- bare W(110) slab, Mo(CO)6 adsorbed on a full inhibitor layer of hexanethiol (bound by HexSH → C6H13S* + ½ H2; 6.1 per nm²), less one molecule per cell,, slab cell with a surface area of 1.48 nm²: optB88-vdW//r²SCAN+rVV10 (remark: not checked against measurements; the reference layer relaxed to a lower form) adsorption energy for molecular (undissociated) adsorption, negative if favourable -0.64 eV
- amorphous SiO2 with 4.1 OH per nm², tricarbonyl(1,3-cyclohexadiene)ruthenium adsorbed on a full inhibitor layer of acetic acid (bound by AcOH + OH* → C2H3O2* + H2O; 3.4 per nm²), less one molecule per cell,, 1.45 nm² cell: rev-vdW-DF2//r²SCAN+rVV10 (remark: not checked against measurements; one patch of a glass that a learned potential made; the slab has a lower form) adsorption energy for molecular (undissociated) adsorption, negative if favourable -0.57 eV
- bare Mo(110) slab, bis(tert-butylimido)bis(dimethylamido)molybdenum adsorbed on a full inhibitor layer of pyridine (bound by pyridine → C5H4N* + ½ H2; 4.6 per nm²), less one molecule per cell,, slab cell with a surface area of 1.54 nm²: r²SCAN+rVV10 (remark: not checked against measurements; its electronic state is in doubt) adsorption energy for molecular (undissociated) adsorption, negative if favourable -0.86 eV
- bare Ru(0001) slab, dicarbonyl(cyclopentadienyl)(ethyl)ruthenium adsorbed on a full inhibitor layer of acetic acid (bound by AcOH → C2H3O2* + ½ H2; 7.6 per nm²), slab cell with a surface area of 1.57 nm²: r²SCAN+rVV10 (remark: not checked against measurements) adsorption energy for molecular (undissociated) adsorption, negative if favourable -0.49 eV
- TiN (100), bare, bis(tert-butylimido)bis(dimethylamido)molybdenum adsorbed on a full inhibitor layer of trimethoxy(propyl)silane (bound by Si(nPr)(OMe)3 → SiC5H13O2* + CH3O*; 1.7 per nm²), slab cell with a surface area of 1.78 nm²: r²SCAN+rVV10 (remark: not checked against measurements; its electronic state is in doubt) adsorption energy for molecular (undissociated) adsorption, negative if favourable -0.72 eV
- amorphous Si3N4 with surface densities of 4.3 NH2 and 4.3 NH per nm², MoO2Cl2 adsorbed on a full inhibitor layer of hexafluoroacetylacetone (enol) (bound by Hhfac + NH2* → C5HO2F6* + NH3; 1.7 per nm²), less one molecule per cell,, slab cell with a surface area of 1.16 nm²: r²SCAN+rVV10 (remark: not checked against measurements; one patch of a glass that a learned potential made; the slab has a lower form) adsorption energy for molecular (undissociated) adsorption, negative if favourable -1.20 eV